We ran LAK on r²SCAN geometries on a Ga atom (bonded to 4 O at 1.83 to 1.90 Å) (the 4th highest in coupling of 4 such) in amorphous InGaZnO4 of low density (5.53 g/cm³) (defect-free, quenched sample 2) (remark: such values missed their lab check; a learned potential made the glass) and found that its ⁷¹Ga quadrupole coupling constant (C_Q) is -18.0 MHz.